{"compound": "hydroxylated bixbyite Y2O3(111) (3.1 bridging OH/nm²) after adsorption of 2.1 HCl/nm²", "system": "removal of one surface atom as H2O(g), 1.94 nm² surface cell", "method": "HSE06//r²SCAN+rVV10", "remark": "not checked against measurements; a rebuilt layer, which a real surface needn't reach; an upper bound", "E_rem, lowest value among the sites found, any ligands sourced from the surface [eV]": 1.86}
{"compound": "near-interface N_O in an a-HfO2/a-InGaZn4O7 stack", "system": "1.7 Å into the amorphous HfO2 from interface 2, at a site bonded to 3 Hf, Fermi level at the VBM of amorphous InGaZn4O7, against N2 molecules and O2 molecules", "method": "HISS", "remark": "one site in one model; includes a wider rearrangement of the stack; not checked against measurements", "defect formation energy in charge state -1 [eV]": 7.80}